Task: estimate the r²SCAN+rVV10 result for monoclinic C10H13N3O7 (space group P21, #4).
Answer: electron effective mass along a 7.5 m_0 and m_e*[010] 16 m_0

Q: What does r²SCAN+rVV10 give for triclinic C20H17ClN2O4 (space group P1, #1)?
A: The 45 component of the elastic stiffness tensor in Voigt notation is 2.8 GPa, the 46 component of the elastic stiffness tensor in Voigt notation is -0.9 GPa and the 56 component of the elastic stiffness tensor in Voigt notation is -4.3 GPa.